{"formula": "layered hexagonal Al0.75Sc0.25N doped with 16.7 cat% Ga, held flat", "case": "Al28Sc12Ga8N48 SQS supercell, one configuration, coherent with wurtzite (0001) at +2% biaxial strain", "xc": "r2SCAN+rVV10", "effective coordination number of N": 3.9, "mean interatomic distance from N to its bonded neighbors [Å]": 1.936}
{"formula": "Lu-doped zinc-blende Al0.83Sc0.17N (16.7% of cations replaced)", "case": "zero stress, one Al32Sc8Lu8N48 special quasirandom structure (SQS)", "xc": "r2SCAN+rVV10", "effective coordination number of N": 3.8, "mean interatomic distance from N to its bonded neighbors [Å]": 1.960}
{"formula": "Hf-doped rocksalt Al0.67Sc0.33N with Hf on 6.25% of cation sites and charge-compensating cation vacancies on 2.08%", "case": "zero stress, one Al28Sc16Hf3N48 special quasirandom structure (SQS)", "xc": "r2SCAN+rVV10", "effective coordination number of N": 5.6, "mean interatomic distance from N to its bonded neighbors [Å]": 2.108}
{"formula": "B-substituted wurtzite Al0.75Sc0.25N (8.33% cation-site substitution)", "case": "zero stress, one Al32Sc12B4N48 special quasirandom structure (SQS)", "xc": "r2SCAN+rVV10", "effective coordination number of N": 3.2, "mean interatomic distance from N to its bonded neighbors [Å]": 1.833}